DFT results

Within ωB97M-V//ωB97X-D3(BJ), the reaction PH2(NH2)⁺(g) → PH2(g) + NH2⁺(g) (remark: not checked against measurements) is found to have a dissociation energy at 0 K of 5.84 eV.
The reaction MoCp2H2 → MoH(C5H5)2* + H* (MoCp2H2 = bis(cyclopentadienyl)dihydridomolybdenum) on clean Mo(110) (1.12 nm² periodic slab, gas held at 10 Pa) was studied in transition-state theory on optB88-vdW//r2SCAN+rVV10 (remark: r2SCAN+rVV10 missed its lab check on sticking probabilities; a lower path may exist; the adsorbed molecule has a nearly broken bond; the product isn't quite the equation's; the saddle may be that of another motion), where its log10 of the net rate per site in s⁻¹, ignoring competing reactions (150 °C) equals 4.2, its log10 of the net rate per site in s⁻¹, ignoring competing reactions (250 °C) equals 4.2, its log10 of the net rate per site in s⁻¹, ignoring competing reactions (350 °C) equals 4.1 and its log10 of the net rate per site in s⁻¹, ignoring competing reactions (450 °C) equals 4.1.
Within DFT (r2SCAN), the Σ13 (52-70)[0001] symmetric tilt grain boundary in hcp Ru is found to have a shortest Ru-Ru distance of 2.19 Å.
The etch step (*C)3SiH + NF2(g) → (*C)3Si• + NHF2(g) (NF2• taking H) on 4H-SiC(0001), with one H on each top Si atom (0.98 nm² cell) was studied in transition-state theory on HSE06-D3(BJ)//r2SCAN+rVV10 with a CCSD(T) cluster correction (remark: this method missed its lab check on barriers; on the hexagonally stacked one of this polytype's two terraces; semilocal DFT tends to lower or remove radicals' barriers; the products lie above the transition state), where its log10 of the rate of crossing the barrier in s⁻¹ (from the gas at 1 Torr, per free site, 25 °C) equals -13.0, its log10 of the rate of crossing the barrier in s⁻¹ (from the gas at 1 Torr, per free site, 250 °C) equals -6.3, its log10 of the rate of crossing the barrier in s⁻¹ (from the gas at 1 Torr, per free site, 600 °C) equals -2.5 and its log10 of the rate constant of crossing the barrier in s⁻¹ (from the adsorbed state, 25 °C) equals -4.3.
The reaction O-H* + O-SiH3* → (O)2SiH2* + H2 (later ligand exchange; following O-H* + SiH3(NiPr2) → O-SiH3* + HNiPr2; the grafted Si is bonded to one O of the surface) on hydroxylated α-Al2O3(0001), with 15.3 bridging OH per nm² (1.37 nm² cell) was studied in r2SCAN+rVV10 (remark: this method missed its lab check on barriers), where its activation barrier equals 1.37 eV and its reverse barrier (from the adsorbed products) equals 1.70 eV.
gaseous SO2F (name: fluorodioxosulfur) was studied in PBE0-D3(BJ)//ωB97X-D3(BJ) (remark: this method's mean absolute error is over its lab check's limit), where its adiabatic electron affinity equals 3.67 eV.
C2H6 on the bare InP(110) surface (intact molecule, surface coverage 0.68 nm^-2) was studied in rev-vdW-DF2//r2SCAN+rVV10 (remark: the same calculation in r2SCAN+rVV10 missed its lab check), where its adsorption energy (negative if bound) equals -0.25 eV.
the Si-terminated IrSi(011) surface with adsorbed C atoms (lattice axes b < a < c) (lateral cell area: 1.57 nm²) was studied in r2SCAN+rVV10//rev-vdW-DF2 (remark: not checked against measurements; the surface itself rearranges; at best metastable in rev-vdW-DF2), where its mean formation energy per adsorbate (10.2 per nm², against CH4(g) and H2(g)) equals 3.15 eV, its mean formation energy per adsorbate (10.8 per nm², against CH4(g) and H2(g)) equals 3.16 eV and its mean formation energy per adsorbate (11.4 per nm², against CH4(g) and H2(g)) equals 3.22 eV.
Within DD-PBE0 on HSE06 geometries, interstitial C in beta-Si3N4 (P63/m) (charge -1, spin 1/2, about Cs symmetry, nucleus: N with 1 C at 1.47 Å and 1 Si at 1.90 Å, part of the defect and with the most spin) is found to have an isotropic ¹⁴N hyperfine coupling a of 25.6 MHz, an axial ¹⁴N hyperfine coupling b (A∥ = a + 2b) of 39.6 MHz, a quadrupole coupling eQVzz/h of ¹⁴N of -5.22 MHz and a net spin on the atom (in its Voronoi cell) of 0.805 electrons.
the first intermediate in the aqueous cleavage of the Si-N bond of SiF3-NHSiH3 (a cluster model of silicon nitride) by OH⁻ with N(CH3)4⁺ (3 further explicit waters, etchant at 1 mol/L, its parts already together, associative path; at this point: adduct) was studied in B3LYP-D4/C-PCM, where its Si-N distance (bond to the leaving group) equals 1.728 Å, its Si-O distance (new bond) equals 1.672 Å and its angle between the new bond and the bond to the leaving group equals 125 degrees.
CH2CNC adsorbed on Co(0001) was studied in rev-vdW-DF2, where its shortest bond from adsorbate C to surface Co equals 1.86 Å, its shortest bond from adsorbate N to surface Co equals 2.10 Å, its longest C-N bond length within the adsorbate equals 1.41 Å, its C-C bond length within the adsorbate equals 1.43 Å and its longest C-H bond length within the adsorbate equals 1.10 Å.
Within scalar-relativistic ωB97M-V, the isolated neutral Na–Ta diatomic system (lowest state found, referenced to the free atoms) (remark: not checked against measurements; lacks spin-orbit coupling, which matters here) is found to have an interaction energy (1.5 Å apart) of 12.53 eV, an interaction energy (1.6 Å apart) of 8.670 eV, an interaction energy (1.8 Å apart) of 4.392 eV, an interaction energy (2 Å apart) of 2.287 eV, an interaction energy (2.2 Å apart) of 0.911 eV and an interaction energy (2.4 Å apart) of 0.132 eV.
Within HISS, a near-interface Ge dangling bond with three Ge back-bonds at HfO2/Ge(001) (0.6 Å deep in Ge, interface 2, bottom Ge(001)/HfO2 interface) (remark: one site in one model; one charge is only metastable; the same calculation in HSE06 failed its lab check on Si and SiC) is found to have a transition level above valence band of Ge (+1/0) of -0.16 eV.
Within hybrid DFT (HSE06), a Cu substitutional on Ti (Cu_Ti) in rutile titanium dioxide (P4_2/mnm) (charge 0, spin 3/2, about C1 symmetry, nucleus: O with 3 Ti at 1.93 to 2.03 Å, 4.58 Å from the atom with the most spin, mean of 2 alike) (remark: a lower, rearranged state exists) is found to have a net p spin on the atom (in its PAW sphere) of 0.019 electrons.
Ca-Hf co-doped wurtzite Al0.67Sc0.33N with 2.08% Ca and 2.08% Hf on the cation sites (cell and ions relaxed to zero stress, single Al30Sc16HfCaN48 SQS cell) was studied in DFT (PBEsol) (remark: the same calculation in r2SCAN+rVV10 missed its lab check), where its optical permittivity perpendicular to c equals 5.49 and its optical permittivity along c equals 5.81.
An In atom (bonded to 6 O; 2.89 Å from the defect) at interstitial H (charge -1; as a hydroxyl; nearest metals Ga at 2.5 Å, Ga at 2.6 Å, In at 2.7 Å, In at 2.7 Å and In at 2.8 Å) in amorphous In-Ga-Zn oxide (In:Ga:Zn = 2:1:1) was studied in DFT (r2SCAN) (remark: not checked against measurements; a learned potential made the glass; metals trap two of the electrons, and in HSE06 such forms are almost never as stable as charge +1; includes a lasting rearrangement of the glass; without the cell's charged background, about 0.2 eV higher per unit of positive charge; with the core hole its sign may differ), where its initial-state In 1s binding-energy shift (relative to its element's mean in the defect-free film) equals -0.59 eV and its initial-state In 1s binding-energy shift (relative to the same atom without the defect) equals 0.14 eV.
A Hg substitutional (Hg_Ge) in germanium (Ge) (at the measured lattice, charge -2, atom: Ge with 3 Ge at 2.42 to 2.43 Å and 1 Hg at 2.50 Å, 2.5 Å from the defect) was studied in r2SCAN ΔSCF (remark: such values missed their lab check; one k-point can split like atoms by about 0.3 eV), where its core-level Ge 2p binding-energy shift (relative to the perfect crystal) equals -0.95 eV, its initial-state part of the Ge 2p shift (relative to the perfect crystal) equals -0.92 eV and its final-state (screening) part of the Ge 2p shift (relative to the perfect crystal) equals -0.03 eV.
Within DFT (r2SCAN), a Fe substitutional on Zr (Fe_Zr) in monoclinic zirconia (most stable geometry for each charge state) (remark: not checked against measurements) is found to have a transition level above valence band (-1/-2) of 3.05 eV, a pressure coefficient of the transition level's height above the valence band (-1/-2) of 29 meV/GPa and a pressure coefficient of the transition level's depth below the conduction band (-1/-2) of -29 meV/GPa.
Within r2SCAN ΔSCF, an O atom (neighbours Ga at 1.90 Å (which has 4 O), Ga at 1.93 Å (5 O), Ga at 1.94 Å (5 O), Ga at 2.31 Å (4 O); 2.61 Å from the defect) at interstitial H (charge -1; as H on metal; nearest metals Ga at 1.6 Å, Zn at 1.7 Å, Ga at 2.5 Å, Ga at 3.0 Å and In at 3.0 Å) in In-Ga-Zn oxide (amorphous, 2:3:1 metal atomic ratio) (remark: not checked against measurements; a learned potential made the glass; usually not the lowest form at this charge; includes a lasting rearrangement of the glass; without the cell's charged background, about 0.2 eV higher per unit of positive charge) is found to have a core-level O 1s binding-energy shift (relative to its element's mean in the defect-free film) of 0.20 eV.
Within LAK on r2SCAN geometries, an H atom (of a hydroxyl; nearest O at 0.966 and 2.40 Å; its O has Ga at 2.03 Å (which has 6 O), In at 2.29 Å (6 O), In at 2.32 Å (4 O)) at interstitial H (charge -1; as a hydroxyl; nearest metals In at 2.6 Å, Ga at 2.6 Å, In at 2.8 Å, In at 2.8 Å and In at 3.1 Å) in a-In-Ga-O (cation ratio In:Ga = 3:1) (remark: such values missed their lab check, which had only other elements; a learned potential made the glass; it may ionize in a larger cell; metals trap two of the electrons, and in HSE06 such forms are almost never as stable as charge +1; includes a lasting rearrangement of the glass) is found to have a quadrupole coupling C_Q of ²H of 0.301 MHz and a field-gradient asymmetry η of 0.01.
The reaction SiH3Cl(g) → SiH3* + Cl* (dissociative adsorption) at two neighbouring rebonded atoms at a step's foot (bare Si and bare Si) on otherwise H-covered Si(001)-2×1 with rebonded SB steps (4.73 nm² cell) was studied in transition-state theory on HSE06-D3(BJ)//r2SCAN+rVV10 (remark: r2SCAN+rVV10 missed its lab check on barriers), where its log10 of the rate of crossing the barrier in s⁻¹ (from the gas at 1 Torr, per free site, 400 °C) equals 3.9, its log10 of the rate of crossing the barrier in s⁻¹ (from the gas at 1 Torr, per free site, 600 °C) equals 3.5, its log10 of the rate of crossing the barrier in s⁻¹ (from the gas at 1 Torr, per free site, 800 °C) equals 3.3, its log10 of the rate of crossing the barrier in s⁻¹ (from the gas at 1 Torr, per free site, 1000 °C) equals 3.3, its log10 of the rate constant of crossing the barrier in s⁻¹ (from the adsorbed state, 400 °C) equals 10.7 and its log10 of the rate constant of crossing the barrier in s⁻¹ (from the adsorbed state, 600 °C) equals 10.9.
A Ti atom (bonded to 5 N at 2.06 to 2.17 Å and 1 H at 2.09 Å; bonded to the added H; in the electrode's outer plane) at interstitial H (2.0 Å into the amorphous SiO2 from the electrode's outer plane) in a stack of TiN(001)/a-SiO2/TiN(001) (+1.7 O/nm²) was studied in r2SCAN ΔSCF (remark: atoms' shifts narrowly missed their lab check; one small model of the interface), where its core-level Ti 2p3/2 binding energy (from the Fermi level, calibrated to one measured line) equals 455.44 eV and its core-level Ti 2p binding-energy shift (relative to the mean line inside the electrode without the defect) equals 0.35 eV.
Within DFT (r2SCAN), a peroxide defect formed by hole self-trapping (charge state +2) in amorphous In-Ga-Zn-O (In:Ga:Zn = 3:1:1) (within a few Å of a VBM O site (initial bond lengths: O–Zn 1.88 and 1.97 Å, O–In 2.09 Å), E_F = E_CBM, vs. pristine film) (remark: a learned potential made the glass; not checked against measurements, and a related check on crystals missed; one site in one model; the holes would rather be in the valence band) is found to have a formation energy (charge +2) of 2.83 eV.
A Ga atom (neighbours O at 1.81, 1.85 and 1.87 Å; H at 1.62 Å; nearest metal Zn at 2.71 Å; 1.62 Å from the defect) at an O vacancy holding two H (charge +2; as one H on metal and a hydroxyl; the missing O was bonded to 2 In and 1 Ga; nearest metals Ga at 1.7 Å, In at 2.0 Å, In at 2.3 Å, In at 3.6 Å and Zn at 4.6 Å) in amorphous InGaZnO4 of low density (4.75 g/cm³) was studied in DFT (r2SCAN) (remark: not checked against measurements; a learned potential made the glass; without the cell's charged background, about 0.2 eV higher per unit of positive charge; with the core hole its sign may differ), where its initial-state Ga 1s binding-energy shift (relative to its element's mean in the defect-free film) equals 0.31 eV and its initial-state Ga 1s binding-energy shift (relative to the same atom without the defect) equals 0.47 eV.
W in an interstitial position (W_i) in gallium nitride (GaN) (most stable geometry for each charge state) was studied in hybrid DFT (HSE06) (remark: not checked against measurements), where its lowest principal value of the elastic dipole (positive if it expands the crystal) (charge +2, Fermi level at the valence band top) equals 21.1 eV, its middle principal value of the elastic dipole (positive if it expands the crystal) (charge +2, Fermi level at the valence band top) equals 26.1 eV and its highest principal value of the elastic dipole (positive if it expands the crystal) (charge +2, Fermi level at the valence band top) equals 38.3 eV.
Within collision theory for hard spheres 5 Å across, the gas-phase reaction HN(CH3)2 + Si(O)(OSiH3)2 → Si(OH)(OSiH3)2(N(CH3)2) (second reactant: a molecular model of a silanone, which is an Si=O; surface modeled: silica) (remark: not checked against measurements; no saddle was found, and the real rate may be far lower) is found to have a log10 of an upper bound on the rate constant in cm³ molecule⁻¹ s⁻¹ (100 °C, high-pressure limit) of -9.4, a log10 of an upper bound on the rate constant in cm³ molecule⁻¹ s⁻¹ (200 °C, high-pressure limit) of -9.4, a log10 of an upper bound on the rate constant in cm³ molecule⁻¹ s⁻¹ (300 °C, high-pressure limit) of -9.3 and a log10 of an upper bound on the rate constant in cm³ molecule⁻¹ s⁻¹ (400 °C, high-pressure limit) of -9.3.
Antisite disorder in zirconium trialuminide (Al3Zr) (I4/mmm) (D023 phase, LRO parameter η = 0.49, with 1 fully ordered and 0 fully disordered) was studied in DFT (PBEsol) (remark: a cell changed shape, which a film might not allow), where its typical distance from Zr to the nearest Zr equals 3.01 Å, its typical distance from Zr to the nearest Al equals 2.82 Å and its typical distance from Al to the nearest Al equals 2.77 Å.
nitrogen incorporated in place of oxygen in an amorphous Ga-Zn-O network (Ga-to-Zn ratio of 1 to 1) (O site, first coordination shell in the undefected structure: 3 Ga at 1.88, 1.88, 1.97 Å) was studied in HSE06 (relaxed in HSE06) (remark: a learned potential made the glass; not checked against measurements, and a related check on crystals missed; one site in one model), where its transition level below conduction band (+1/0) equals 1.75 eV, its transition level below conduction band (0/-1) equals 1.40 eV, its transition level above valence band (+1/-1) equals 1.62 eV, its transition level above valence band (+1/0) equals 1.44 eV and its transition level above valence band (0/-1) equals 1.79 eV.
CsAuCl3 (Pm-3m) (at the r2SCAN equilibrium geometry) was studied in r2SCAN + spin-orbit coupling + Boltzmann transport with a constant mean free path (remark: the same calculation in r2SCAN missed its lab check; without dispersion, so weakly bound layers or chains may lie too far apart), where its ordinary weak-field Hall coefficient at 295 K (negative if electron-like) equals 4.98 ×10⁻¹⁰ m³/C.
A Ga–O defect pair (Ga_Al–O_N) in aluminum nitride (AlN) (most stable geometry for each charge state) was studied in hybrid DFT (HSE06) (remark: not checked against measurements), where its lowest principal value of the elastic dipole (positive if it expands the crystal) (charge +1, Fermi level at the valence band top) equals -2.0 eV, its middle principal value of the elastic dipole (positive if it expands the crystal) (charge +1, Fermi level at the valence band top) equals -1.6 eV and its highest principal value of the elastic dipole (positive if it expands the crystal) (charge +1, Fermi level at the valence band top) equals 7.5 eV.
an unsupported 2-cation-layer Hf0.5Zr0.5O2 (-111) slab cleaved from the monoclinic P21/c phase (Hf and Zr on alternating planes, each surface covered with 4 H2O per 44 Å² cell) was studied in HSE06 on r2SCAN+rVV10 geometries (remark: not checked against measurements), where its energy relative to the bulk monoclinic (P21/c) phase and free H2O at 0 K equals -208.9 meV per cation.
Within transition-state theory on rev-vdW-DF2//r2SCAN+rVV10, the reaction MoO2Br2 → MoO2Br* + Br* on amorphous Ta2O5 with 4.7 OH per nm² (1.27 nm² cell, gas at 10 Pa) (remark: this method missed its lab check on sticking probabilities; a higher saddle may lie on the way; includes a surface proton's move; one patch of a glass that a learned potential made; other bonds change too; the product can fall back, so it assumes a further step that takes 1 s; the saddle may be that of another motion; the slab has a lower form; with estimated vibrations) is found to have a log10 of the net rate per site in s⁻¹, ignoring competing reactions (150 °C) of 4.1, a log10 of the net rate per site in s⁻¹, ignoring competing reactions (250 °C) of 2.1, a log10 of the net rate per site in s⁻¹, ignoring competing reactions (350 °C) of -0.5 and a log10 of the net rate per site in s⁻¹, ignoring competing reactions (450 °C) of -2.4.